| formula | symmetry | system | method | remark | result | experiment |
|---|---|---|---|---|---|---|
| 3C-SiC | F-43m | interstitial Mo | r2SCAN with HSE06 band edges | a lower state may be missing; less sure for a partly filled d or f shell | transition level above valence band (+2/+1) 1.02 eV; transition level below conduction band (+2/+1) 1.20 eV; transition level above valence band (+1/0) 1.72 eV; transition level below conduction band (+1/0) 0.51 eV | - |
| an adatom of Al on free-standing monolayer 1T-PtS2 | - | - | dielectric-dependent range-separated hybrid r2SCAN | the same atoms are lower as another defect; such values missed their lab check | transition level above valence band (0/-1) 2.51 eV; transition level below conduction band (0/-1) 0.65 eV; transition level relative to the vacuum level (0/-1) -4.76 eV | - |
| rutile SnO₂ | - | chlorine atom occupying an oxygen lattice site (ClO) | r2SCAN with HSE06 band edges + a hydrogenic model with r2SCAN's band mass | the host's gap may be too narrow; this method missed its lab check | transition level above valence band (+1/0) 2.83 eV; transition level below conduction band (+1/0) 0.02 eV | SnO2 (rutile, P42/mnm): defect level below the conduction band = 0.12 eV (for Cl, donor) |
| Cu on W's site in free-standing monolayer 2H-WS2 | - | - | r2SCAN+rVV10 + SOC | such values missed their lab check | transition level above valence band (-1/-2) 2.08 eV; transition level below conduction band (-1/-2) -0.37 eV; transition level relative to the vacuum level (-1/-2) -3.65 eV | - |